DFT results

## Co3IrSi2P2 in P21, #4
DFT (r2SCAN) results
shear modulus: 124 GPa
Young's modulus: 312 GPa